[G0W0@HSE06 with spin-orbit coupling] Hg₃Se₂ in No. 166, start: HSE06: margin of the class by G0W0 = 0.33 eV, inversion energy by G0W0 (negative if inverted) = -0.33 eV, lasting inversion energy by G0W0 = 0.00 eV
[r2SCAN+rVV10] Sn₂AuSiAs₃ in No. 7: net magnetic moment = 0.0 μB per atom
[HSE06 hybrid DFT] GdO2 in C2/m: calculated band gap = 5.4 eV
[r2SCAN meta-GGA] Zn₅Co₁₀Mo₂Ta₂Sc in No. 139 (remark: the magnetic order is undecided): largest atomic moment = 1.39 μB, magnetisation = 0.07 T, size of the spin polarisation at Fermi level = 17 %, lead of parallel spins over the best other order = -87 meV per magnetic atom
[r2SCANh] AlLaO₃ in No. 2: net magnetic moment = 0.0 μB per atom
[r2SCAN+U] Mo₂O₃ in No. 60, (1 0 0) slab: surface energy = 1.5 J/m²
[r2SCAN meta-GGA] Mo₆ZnN₆ in No. 225: bulk modulus = 314 GPa
[r2SCAN+U+rVV10] Ni₂CuBiO₆ in No. 65: volume = 11 Å³ per atom
[r2SCAN meta-GGA] CoSr₂O₄ in No. 14: shear modulus = 40 GPa, Young's modulus = 105 GPa
[HSE06 with spin-orbit coupling] KNaMoO2F4 in P4/nmm: excess of the least direct gap over the band gap by HSE06 with spin-orbit coupling = 0.00 eV, narrowing of HSE06's band gap by spin-orbit coupling = 0.00 eV
[r2SCAN+rVV10] SnGa₄NaSb₃ in No. 215: shear modulus = 34 GPa, Young's modulus = 84 GPa
[r2SCAN+U] CrPtYO₅ in No. 139: density = 5.89 g/cm³, energy above competing phases = 296 meV/atom